barium metatantalate (BaTa2O6) [P-31m], ε_biax = +3% in the (11-20) plane, all other strains zero | r2SCAN meta-GGA | elastic strain energy 17.38 meV/atom | half-trace of the in-plane stress tensor (compression negative) 5.539 GPa
GaBP2 [P-4m2], +2.4% (110) biaxial strain | WC | elastic strain energy 11.67 meV/atom | half-trace of the in-plane stress tensor (compression negative) 4.844 GPa
SiC [I212121], +1% biaxial strain in the (001) plane, other dimensions held | vdW-DF3-opt2 | elastic strain energy 2.575 meV/atom | half-trace of the in-plane stress tensor (compression negative) 3.858 GPa
thortveitite-type indium pyrosilicate, uniaxial strain ε = +2% along [001] | optB86b-vdW | elastic strain energy 1.978 meV/atom | uniaxial stress (tension positive) 2.872 GPa